Calculated properties

With DD-RSH-CAM, we obtain for a Ba-on-B substitution (BaB) in zinc-blende BN (remark: this charge state isn't settled) a shortest Ba–N bond length, q = +3 of 2.08 Å, a distance of the Ba atom from the lattice site, charge +3 of 0.01 Å, a shortest Ba–N bond length, q = +2 of 2.05 Å, a distance of the Ba atom from the lattice site, charge +2 of 0.14 Å, a shortest Ba–N bond length, q = +1 of 1.87 Å and a distance of the Ba atom from the lattice site, charge +1 of 0.36 Å. Calculations on a Ba-on-Al substitution (BaAl) in Al7BN8 (#8) (alloy with ordered site occupancy, 4b crystallographic site with 4 adjacent nitrogen atoms, 1.90 Å away on average) with DD-RSH-CAM yield a shortest Ba–N bond length, q = -1 of 2.37 Å and a distance of the Ba atom from the lattice site, charge -1 of 0.14 Å.